| formula | symmetry | case | functional | workfunction [eV] |
|---|---|---|---|---|
| PbPd2As2 | P4/nmm | (100) surface, 8.8 Å film | GGA-PBE | 4.57 |
| FeB-type TiSi | Pnma | (010) surface, 3.6 Å film | WC | 4.08 |
| 2H-lanthanum(II) bromide | - | atomically thin sheet, 1 layer | PBE+D3(BJ) | 4.04 |
| Au2Cu(001) surface | No. 15 | 6.8 Å film | DFT-LDA | 5.54 |